{"compound": "theta-CuAl2", "space_group": "I4/mcm", "system": "neutral Cu vacancy, Cu-rich", "method": "r2SCAN meta-GGA", "energy of formation [eV]": 1.1}
{"compound": "hexagonal Ba3ZnTiWO9(11-20)", "space_group": "P63mc", "system": "outermost layer 2 O, subsurface O", "method": "r2SCAN meta-GGA", "calculated E_gap at the surface [eV]": 3.18}
{"compound": "tetragonal LaGa2Al2(001)", "space_group": "I4/mmm", "system": "outermost layer half a plane of La, subsurface Ga", "method": "r2SCAN meta-GGA", "work function [eV]": 2.6}
{"compound": "orthorhombic TaW(001)", "space_group": "Cmmm", "system": "outermost layer W, subsurface Ta and, on the other side, outermost layer Ta, subsurface W", "method": "r2SCAN meta-GGA", "averaged surface energy E_surf [J/m2]": 3.10, "mean direction-averaged surface stress (tensile positive) [N/m]": 4.6}